At the r2SCAN on HSE06 geometries level, an interstitial Fe atom in m-hafnium oxide (charge -1, spin 1/2, about C1 symmetry, nucleus: Hf with 7 O at 2.05 to 2.30 Å and 1 Fe at 2.62 Å, 2.62 Å from the atom with the most spin) shows a net spin on the atom (in its Voronoi cell) of -0.058 electrons.
At the r2SCAN on HSE06 geometries level, Mn substituting for Si in beta-silicon nitride (charge -1, spin 2, about Cs symmetry, nucleus: Mn with 4 N at 1.85 to 1.93 Å, part of the defect and with the most spin) shows a net spin on the atom (in its Voronoi cell) of 3.556 electrons.
At the DD-PBE0 on HSE06 geometries level, a C self-interstitial in 3C-silicon carbide (3C polytype, charge 0, spin 1, about D2d symmetry, nucleus: Si with 4 C at 1.85 to 1.89 Å, 4.37 Å from the atom with the most spin, mean of 8 alike) shows a net spin on the atom (in its Voronoi cell) of 0.011 electrons.
At the PBEsol on HSE06 geometries level, vanadium (V, which isn't a vacancy) on Si's site in diamond cubic Si (Fd-3m) (charge 0, spin 1/2, about D2d symmetry, nucleus: V with 4 Si at 2.45 to 2.46 Å, part of the defect and with the most spin) (remark: the ground state is unsure; not a gapped ground state in this method; sensitive to the k-mesh) shows a net spin on the atom (in its Voronoi cell) of 1.485 electrons.
According to PBEsol on HSE06 geometries, an In self-interstitial in indium phosphide (charge +2, spin 1/2, about Td symmetry, nucleus: P with 4 In at 2.54 to 2.57 Å, 6.46 Å from the atom with the most spin, mean of 12 alike) has a net spin on the atom (in its Voronoi cell) of 0.013 electrons.
According to r2SCAN on HSE06 geometries, F substituting for O adjacent to a N vacancy in sinoite (disilicon dinitride oxide) (charge +1, spin 1/2, about C1 symmetry, nucleus: Si with 1 O at 1.60 Å and 2 N at 1.70 to 1.73 Å, 3.2 Å from the atom with the most spin) (remark: this charge is never the stable one) has a net spin on the atom (in its Voronoi cell) of 0.237 electrons.
At the HSE06 level, C substituting for O in ordered Hf0.5Zr0.5O2 (Pc, no. 7) (polar orthorhombic phase, Hf and Zr in alternate (001) planes, charge +1, spin 1/2, on the O site with 2 Hf and 2 Zr at a mean 2.19 Å, about C1 symmetry, nucleus: Hf with 6 O at 2.06 to 2.25 Å and 1 C at 2.36 Å, 2.36 Å from the atom with the most spin) (remark: this charge is never the stable one) shows a net spin on the atom (in its Voronoi cell) of 0.053 electrons, a net s spin on the atom (in its PAW sphere) of 0.002 electrons, a net p spin on the atom (in its PAW sphere) of 0.004 electrons and a net d spin on the atom (in its PAW sphere) of 0.038 electrons.
According to r2SCAN on HSE06 geometries, an interstitial H atom in cubic yttrium oxide (Ia-3, no. 206) (charge 0, spin 1/2, about C3 symmetry, nucleus: Y with 6 O at 2.26 to 2.33 Å and 1 H at 2.44 Å, 2.44 Å from the atom with the most spin, mean of 4 alike) (remark: this charge is never the stable one) has a net spin on the atom (in its Voronoi cell) of -0.003 electrons.
At the HSE06 level, an interstitial Cu atom in low quartz (silica) (charge 0, spin 1/2, about C2 symmetry, nucleus: Si with 4 O at 1.64 to 1.71 Å and 1 Cu at 2.33 Å, 2.33 Å from the atom with the most spin) (remark: this charge is never the stable one) shows a net spin on the atom (in its Voronoi cell) of 0.191 electrons, a net s spin on the atom (in its PAW sphere) of 0.027 electrons, a net p spin on the atom (in its PAW sphere) of 0.045 electrons and a net d spin on the atom (in its PAW sphere) of 0.021 electrons.
At the PBEsol on HSE06 geometries level, a vacancy of Ga in zinc-blende GaP (F-43m) (charge -1, spin 1, about C3v symmetry, nucleus: P with 3 Ga at 2.34 to 2.36 Å, with the most spin, mean of 3 alike) shows a net spin on the atom (in its Voronoi cell) of 0.356 electrons.